At the r²SCAN on r²SCAN+rVV10 geometries level, a Cl atom (bonded to Ga, and to Si of the surface; one of 2 alike) of intact adsorbed GaCl3 on bare Si(100) in the p(2×2) buckled-dimer reconstruction (adsorbate coverage of 0.85 per nm²) (remark: partly dissociated, with a bond stretched by over 18%; at best metastable, as a reacted form is lower) shows a Bader charge on Cl in the ground state of -0.70 e, a Bader atomic charge q(Cl) in the core-hole final state, hole charge counted of -0.04 e, an adsorbate Bader electron gain in the core-hole state (overstates charge transfer) of 0.33 and a range (max − min) of Cl 2p3/2 shifts over like atoms in the initial-state approximation of 0.30 eV.

At the DFT-r2SCAN level, ZnO (P63mc) with Sn on 6.25% of the Zn sites (2.6×10²¹ cm⁻³) (periodic array of neutral dopants, at the undoped r2SCAN lattice, no spin-orbit coupling) (remark: not checked against measurements; the conduction band edge is ill-defined) shows a dopant-induced shift of the lowest CBM sublevel of -0.891 eV, a CB-edge spectral weight in the lowest split level of 66 %, a shift with doping of the next-to-lowest level of the split conduction band minimum (CBM) of 1.371 eV and an unfolded spectral weight of the second-lowest component of the split conduction band minimum of 27 %.

According to LAK + Landauer transport, Cl at the Σ3 (111)[1-10] symmetric tilt grain boundary (coherent twin) in fcc Cu (substituting for Cu, 1.51 solute atoms per nm²) (remark: the same calculation in r2SCAN missed its lab check on pure metals' clean boundaries; the solute hardly binds there; the solute's site lies off the boundary plane; may not be converged) has a solute-induced increase in specific grain boundary resistance of 0.236 fΩ m², a specific resistance of 0.262 fΩ m², a 1 − T̄ (T̄ = mean electron transmission probability) of 22.6 % and an area-normalised Landauer conductance, G/A of 0.8631 ×10¹⁵ S/m².

According to HSE06 + one-dimensional multiphonon theory, substitutional C adjacent to an interstitial H atom in diamond-cubic germanium (total magnetic moment 1 μB for q = 0 and 0 μB for q = -1, metastable configuration at q = -1) (remark: from an extrapolated curve; other routes probably dominate; such values missed their lab check badly, and real capture can be far faster) has a hole capture cross-section σp at 300 K via direct multiphonon emission, defect charge q = -1 before capture of 1.8e-15 cm², a hole capture cross-section σp at 150 K via direct multiphonon emission, defect charge q = -1 before capture of 3.6e-16 cm², a hole capture cross-section σp at 450 K via direct multiphonon emission, defect charge q = -1 before capture of 3e-15 cm², a direct multiphonon rate coefficient for hole capture at T = 300 K into the defect with initial charge q = -1 of 3.4e-08 cm³/s and an Ea(σp) near 300 K, q = -1 before capture of 0.04 eV.

At the scalar-relativistic ωB97M-V level, an isolated system of one neutral tantalum atom and one neutral platinum atom (lowest potential curve found, separated-atom asymptote set to zero) (remark: not checked against measurements; lacks spin-orbit coupling, which matters here) shows an energy relative to the separated atoms at R = 1.1 Å of 175.9 eV, an energy relative to the separated atoms at R = 1.2 Å of 107.3 eV, an energy relative to the separated atoms at R = 1.3 Å of 65.02 eV, an energy relative to the separated atoms at R = 1.4 Å of 38.64 eV, an energy relative to the separated atoms at R = 1.5 Å of 21.95 eV and an energy relative to the separated atoms at R = 1.6 Å of 11.49 eV.

At the ωB97M-V//PBE0-D3(BJ) level, the gas-phase reaction Zr(NHtBu)(NMe2)3 → Zr(NMe2)3 + NHtBu (remark: not checked against measurements) shows a bond dissociation enthalpy at 298 K of 402.8 kJ mol⁻¹, a reaction Gibbs energy, ΔrG, at T = 298 K and p = 1 bar of 347 kJ mol⁻¹, a reaction Gibbs energy, ΔrG, at T = 500 K and p = 1 bar of 306 kJ mol⁻¹ and a reaction Gibbs energy, ΔrG, at T = 700 K and p = 1 bar of 265 kJ mol⁻¹.

According to rev-vdW-DF2, the reaction Si2H6* → SiH3SiH2* + H* on Ru/Si-terminated CsCl-type RuSi(110) (remark: this method missed its lab check; an adsorbate has partly split; it probably has a faster way to split) has an activation energy from the adsorbed reactant of 0.52 eV.

At the LAK on r²SCAN geometries level, an In atom (neighbours O at 2.05, 2.11, 2.11, 2.19 and 2.55 Å; nearest metal Zn at 3.05 Å; 4.22 Å from the defect) at an O vacancy (charge +1; the missing O was bonded to 1 In, 1 Ga and 1 Zn; nearest metals Ga at 1.7 Å, Zn at 1.9 Å, In at 2.1 Å, In at 3.2 Å and Ga at 3.3 Å) in amorphous In-Ga-Zn oxide (In:Ga:Zn = 4:2:3) (remark: a learned potential made the glass; this form is never the stable one in HSE06) shows a s-orbital spin population in the atom's PAW sphere of 0.001 electrons, a p-projected spin density integrated over the atomic PAW sphere of 0.000 electrons and a l = 2 spin population in the atom's PAW augmentation sphere of 0.000 electrons.